DFT results

compound & space group & system & method & result \\
\hline
Sc2TiO5 & Cmcm & temperature: 900, bands: hse06, carriers: holes, doping: 19 & AMSET without the carriers' screening of phonons (r2SCAN's bands fitted to HSE06's, with spin-orbit coupling) & AMSET-calculated hole mobility μh at 900 K 1 cm²/Vs; AMSET-calculated p-type mobility at 900 K along the axis with the second-highest mobility 1 cm²/Vs; relative contribution of polar optical phonons to hole scattering in the pure crystal at 900 K 98 %; polar optical phonon scattering rate of holes in the pure crystal at 900 K 753.6 per ps; μp from AMSET at 900 K and 10¹⁹ holes/cm³ 1 cm²/Vs; p-type conductivity at p = 10¹⁹ cm⁻³ and 900 K (AMSET) 2 S/cm \\
rhombohedral BiSe3Y & #160 & - & AMSET without the carriers' screening of phonons (r2SCAN's bands fitted to HSE06's, with spin-orbit coupling) & AMSET-calculated hole mobility μh at 900 K 7 cm²/Vs; peak thermoelectric power factor (PF) for holes calculated with AMSET at 900 K 6.1 μW/(cm K²); Seebeck coefficient calculated with AMSET at 900 K and a hole concentration of 10¹⁹ cm⁻³ 402 μV/K; maximum p-type thermoelectric figure of merit at 900 K (assumed κL) 0.40; AMSET-calculated p-type mobility at 900 K along the axis with the second-highest mobility 7 cm²/Vs; polar optical phonon scattering rate of holes in the pure crystal at 900 K 362.6 per ps \\
rhombohedral Bi3S6Sc & #148 & - & AMSET without the carriers' screening of phonons (r2SCAN's bands fitted to HSE06's, with spin-orbit coupling) & AMSET-calculated hole mobility μh at 900 K 1 cm²/Vs; peak thermoelectric power factor (PF) for holes calculated with AMSET at 900 K 3.8 μW/(cm K²); Seebeck coefficient calculated with AMSET at 900 K and a hole concentration of 10¹⁹ cm⁻³ 562 μV/K; maximum p-type thermoelectric figure of merit at 900 K (assumed κL) 0.31; AMSET-calculated p-type mobility at 900 K along the axis with the second-highest mobility 1 cm²/Vs; polar optical phonon scattering rate of holes in the pure crystal at 900 K 581.6 per ps \\
Ba3(BO3)P & P63/mmc & - & AMSET without the carriers' screening of phonons (r2SCAN's bands fitted to HSE06's, with spin-orbit coupling) & AMSET-calculated hole mobility μh at 900 K 2 cm²/Vs; peak thermoelectric power factor (PF) for holes calculated with AMSET at 900 K 4.6 μW/(cm K²); Seebeck coefficient calculated with AMSET at 900 K and a hole concentration of 10¹⁹ cm⁻³ 507 μV/K; maximum p-type thermoelectric figure of merit at 900 K (assumed κL) 0.38; AMSET-calculated p-type mobility at 900 K along the axis with the second-highest mobility 0.0 cm²/Vs; polar optical phonon scattering rate of holes in the pure crystal at 900 K 884.4 per ps \\
orthorhombic Ca3O7Sn2 & #36 & - & AMSET without the carriers' screening of phonons (r2SCAN's bands fitted to HSE06's, with spin-orbit coupling) & AMSET-calculated hole mobility μh at 900 K 0.0 cm²/Vs; peak thermoelectric power factor (PF) for holes calculated with AMSET at 900 K 0.7 μW/(cm K²); Seebeck coefficient calculated with AMSET at 900 K and a hole concentration of 10¹⁹ cm⁻³ 689 μV/K; maximum p-type thermoelectric figure of merit at 900 K (assumed κL) 0.06; AMSET-calculated p-type mobility at 900 K along the axis with the second-highest mobility 0.0 cm²/Vs; polar optical phonon scattering rate of holes in the pure crystal at 900 K 1218.3 per ps \\
Mg2CdSeS2 & Cmc21 & - & AMSET without the carriers' screening of phonons (r2SCAN's bands fitted to HSE06's, with spin-orbit coupling) & AMSET-calculated hole mobility μh at 900 K 1 cm²/Vs; peak thermoelectric power factor (PF) for holes calculated with AMSET at 900 K 2.9 μW/(cm K²); Seebeck coefficient calculated with AMSET at 900 K and a hole concentration of 10¹⁹ cm⁻³ 573 μV/K; maximum p-type thermoelectric figure of merit at 900 K (assumed κL) 0.23; AMSET-calculated p-type mobility at 900 K along the axis with the second-highest mobility 1 cm²/Vs; polar optical phonon scattering rate of holes in the pure crystal at 900 K 627.8 per ps \\
cubic Mg2Si & #225 & - & AMSET without the carriers' screening of phonons (r2SCAN's bands fitted to HSE06's, with spin-orbit coupling) & AMSET-calculated hole mobility μh at 900 K 35 cm²/Vs; peak thermoelectric power factor (PF) for holes calculated with AMSET at 900 K 72.9 μW/(cm K²); Seebeck coefficient calculated with AMSET at 900 K and a hole concentration of 10¹⁹ cm⁻³ 317 μV/K; maximum p-type thermoelectric figure of merit at 900 K (assumed κL) 2.15; AMSET-calculated p-type mobility at 900 K along the axis with the second-highest mobility 35 cm²/Vs; polar optical phonon scattering rate of holes in the pure crystal at 900 K 104.3 per ps \\
orthorhombic Se3Y2 & #70 & - & AMSET without the carriers' screening of phonons (r2SCAN's bands fitted to HSE06's, with spin-orbit coupling) & AMSET-calculated hole mobility μh at 900 K 5 cm²/Vs; peak thermoelectric power factor (PF) for holes calculated with AMSET at 900 K 4.6 μW/(cm K²); Seebeck coefficient calculated with AMSET at 900 K and a hole concentration of 10¹⁹ cm⁻³ 430 μV/K; maximum p-type thermoelectric figure of merit at 900 K (assumed κL) 0.35; AMSET-calculated p-type mobility at 900 K along the axis with the second-highest mobility 5 cm²/Vs; polar optical phonon scattering rate of holes in the pure crystal at 900 K 405.0 per ps \\